Compound & Case & Functional & Remark & Segregation energy from its most stable form, which pushes one Co off its site into an interstice, in bulk CoSi2 (negative if bound) (most stable site) [eV] \\
\hline
interstitial C at the Σ5 (310)[001] symmetric tilt grain boundary in fluorite CoSi2 & one solute atom per 0.89 nm² & RPBE & not checked against measurements; it's nearly two separate defects in one place & -1.21 \\